DFT results

1. Au2BrCs6I3 (C2, #5): r²SCAN highest zone-centre vibration of the computed cell 78.42 cm⁻¹, energy of mixing from Cs3AuI2 and Cs3AuBr2 in the Immm structure 2.366 meV/atom
2. NbTa2W2 (I4mm, #107): HISS+SOC calculated band gap 0.00 eV
3. AlS (P63/mmc), at 3 GPa: PET-OMAD-S+D3(BJ) (machine-learned potential) volume 19.2 Å³/atom
4. rhombohedral CNi3, -1% (10-10) biaxial strain: GGA-PBEsol (remark: without LO-TO splitting) top optical phonon 717 cm-1